First-principles data

a-SiO<sub>2</sub> surface, F surface density 4.1 nm⁻², ligand transfer F* + SiCl3(CH3) → Cl* + SiFCl2(CH3), which hands Cl to a top Si atom (originally bonded to 3 O and 1 F), 1.45 nm² slab cell
functional: r2SCAN+rVV10
remark: one patch of a glass that a learned potential made; the surface is metastable, as it has a lower form
interatomic Cl-Si distance in the activated complex (bond made by the reaction): 2.21 angstrom
interatomic Si-F distance in the activated complex (bond made by the reaction): 1.94 angstrom
Si-Cl separation at the saddle point (bond broken in the reaction): 2.30 angstrom
F-Si separation at the saddle point (bond broken in the reaction): 1.86 angstrom
lower bound on the magnitude of the transition-state imaginary frequency: 102 cm^-1

F/NH-terminated β-Si<sub>3</sub>N<sub>4</sub>(0001) (6.0 F/nm², 6.0 NH/nm²), ligand transfer F* + SiHCl(CH3)2 → Cl* + SiHF(CH3)2, which hands Cl to a top Si atom (originally bonded to 3 N and 1 F), 1.50 nm² slab cell
functional: r2SCAN+rVV10
interatomic Cl-Si distance in the activated complex (bond made by the reaction): 2.37 angstrom
interatomic Si-F distance in the activated complex (bond made by the reaction): 1.75 angstrom
Si-Cl separation at the saddle point (bond broken in the reaction): 2.74 angstrom
F-Si separation at the saddle point (bond broken in the reaction): 1.89 angstrom
lower bound on the magnitude of the transition-state imaginary frequency: 67 cm^-1